Crystal & Symmetry & Case & Method & Remark & Result \\
\hline
trigonal Ta₂C & P3̄m1 & F interstitial defect, under 1 bar of F2, if no compound forms & r2SCAN+rVV10 on rescaled r2SCAN geometries & not checked against measurements; beyond the dilute limit, so only a formal value & log₁₀ solubility of F (F/host atomic ratio) at 100 °C 8.7; log₁₀ solubility of F (F/host atomic ratio) at 400 °C 2.6; log₁₀ solubility of F (F/host atomic ratio) at 800 °C -0.2 \\
alpha-Al₂O₃ & R3̄c & Al-site Zr next to O-site N, in its lowest form at each charge & DFT-HSE06 & not checked against measurements & ΔV_rel (q = +1, E_F = E_V) 12.5 Å³; ΔV_rel (q = +1, E_F = E_C) 20.7 Å³ \\
ferroelectric orthorhombic HfO₂ & - & Hf-site Ta next to O-site C, charge 0, spin 1/2, on the O site with 3 Hf at a mean 2.10 Å, about C1 symmetry, nucleus: O with 3 Hf at 2.14 to 2.24 Å and 1 Ta at 2.21 Å, 2.74 Å from the atom with the most spin & r2SCAN on HSE06 geometries & this charge is never the stable one; the electron may be partly the host's own; in a test radical the isotropic part was over 25% off the all-electron value & a_iso(¹⁷O) -23.3 MHz; ¹⁷O anisotropic HFCC A_aniso (A∥ = A_iso + 2A_aniso) -6.30 MHz \\
AlN(101̄0) fully covered with Al–OH and N–H groups (one adsorbate per top-layer Al or N) & - & band of the Al-O stretch of OH bonded to Al and Hf (one mode per cell) at the reacting site after the step O-H* + HfCl4 → O-HfCl3* + HCl, 0.9 nm² cell & DFT-PBEsol & not checked against measurements; the product may have lower forms; rough, from few k-points & per-cell infrared absorption intensity summed over x and y in the surface plane 2.7 km/mol \\
Ru(0001) surface with a monolayer of hydrogen adsorbed at fcc hollow sites & - & Si atom (bonded to 2 H and 2 N, and to 3 Ru of the surface) of intact adsorbed SiH2(NEt2)2, coverage 0.63 per nm² & RPBE ΔSCF on r2SCAN+rVV10 geometries & not checked against measurements; at best metastable, as a reacted form is lower & core-level Si 2p3/2 binding-energy shift (relative to Si bonded to 2 H and 2 N in gaseous SiH2(NEt2)2, after adding the adsorbate-free surface's work function) -0.57 eV \\
tetragonal Pt₂Si & I4/mmm & rearranged defect that started as C on the Pt site & DFT-r2SCAN & a host atom left its site as it relaxed & relaxation volume in a 216-site supercell -6.0 Å³; shortest defect–Si distance 1.90 angstrom; C distance from the center of its starting site 0.78 angstrom; Q_Bader(C), defect atom -1.93 e \\
(2×1)-reconstructed Si(100) surface with one Si–OH and one Si–H per dimer, all Si–OH on the same side of the row & - & O atom (in a molecule with no bond to the surface; bonded to C; accepting an H bond from O) of intact adsorbed EtCOOH, coverage 0.85 per nm² & HSE06 ΔSCF on r2SCAN+rVV10 geometries & not checked against measurements; the surface is metastable, as it has a lower form; at best metastable, as a reacted form is lower & ΔE_B(O 1s) relative to gaseous CH3CH2COOH, O bonded to C -1.49 eV \\
amorphous InGaZnO_x (In/Ga/Zn molar ratio 1/2/1) & - & Zn atom (with a share of the trapped electrons; neighbours O at 1.93, 2.00 and 2.05 Å; nearest metal Zn at 2.53 Å; 3.89 Å from the defect) at interstitial H (charge -1; as a hydroxyl; nearest metals Ga at 2.5 Å, In at 2.7 Å, In at 3.0 Å, Ga at 3.1 Å and Zn at 3.1 Å) & DFT-r2SCAN & a learned potential made the glass; it may ionize in a larger cell; metals trap two of the electrons, and in HSE06 such forms are almost never as stable as charge +1 & excess s-electron population in the atomic sphere over that of the same atom in the absence of the defect 0.07 \\
(2×1) reconstruction of clean Ge(001) & - & band of the rock of BH2 bonded to two Ge (mixed with the bend of GeH bonded to B and two Ge; one mode per cell) at the reacting site after the step BH3(g) → BH2* + H* (at the two atoms of one dimer (bare Ge and bare Ge)), 2.6 nm² cell & DFT-PBEsol & not checked against measurements; other bonds also changed, which the equation doesn't show; the product may have lower forms; rough, from few k-points & per-cell infrared absorption intensity summed over x and y in the surface plane 1300 km/mol \\
amorphous InGaZnO_x (In/Ga/Zn molar ratio 3/2/1) & - & In atom (neighbours O at 2.14, 2.14, 2.15, 2.18 and 2.22 Å; nearest metal Ga at 3.03 Å; 2.02 Å from the defect) at an O vacancy (charge +2; the missing O was bonded to 3 In; nearest metals In at 2.0 Å, In at 2.3 Å, In at 2.4 Å, Ga at 3.1 Å and Ga at 3.4 Å) & HSE06 ΔSCF on r2SCAN geometries & not checked against measurements; a learned potential made the glass; without the cell's charged background, about 0.2 eV higher per unit of positive charge & In 3d chemical shift in binding energy, referenced to the average of all In sites in the defect-free film 0.83 eV \\
gaseous TiCl3(hfac) & - & name: trichloro(hexafluoroacetylacetonato)titanium & binary-encounter-Bethe (BEB) theory on G0W0 levels//ωB97X-D3(BJ) & not checked against measurements & maximum total electron-impact ionization cross section 30.3 Å²; electron energy E_max at peak ionization cross section 92 eV \\
polar orthorhombic (Pca21) HfO₂ with Al on 6.25% of the cation sites and W on 3.12% of the cation sites & - & stress-free, one quasi-random Hf29Al2WO64 cell, single domain, axis 1 the long one and 3 along the polarization as counted from fluorite & DFT-r2SCAN & not checked against measurements & elastic stiffness C44 89 GPa; elastic stiffness C55 64 GPa; elastic stiffness C66 115 GPa \\